| Formula | Symmetry | System | Method | Remark | Formation energy [eV atom⁻¹] |
|---|---|---|---|---|---|
| orthorhombic Sn6TeSe | Pmmm, orthorhombic | superlattice with 1/1 periodicity | rMS-RPBEl | - | -0.09 |
| L10 VPt | - | - | RPA@PBEsol | doubtful: it includes the strain energy of another functional's geometry | -0.62 |
| VPdIr2Pt2 | C2/m | 1 + 1 superlattice | LDA | doubtful: it includes the strain energy of another functional's geometry | -0.16 |
| Fe2CuCo2NiCdGa | Pmm2 | 3 + 3 superlattice | SevenNet-l3i5 (machine-learned potential) | - | 0.00 |
| tetragonal YGa2Sb | P4/mmm, tetragonal | - | HSE | doubtful: it includes the strain energy of another functional's geometry | -0.55 |
| tetragonal BaGa3Al | I4mm, tetragonal | - | vdW-DF | doubtful: it includes the strain energy of another functional's geometry | -0.44 |
| tetragonal Zr4Mn3Rh | P4/mmm, tetragonal | - | LAK | doubtful: it includes the strain energy of another functional's geometry | -0.18 |
| tetragonal BaSrCd2Sb4 | P4mm, tetragonal | superlattice with 1/1 periodicity | r²SCAN | - | -0.73 |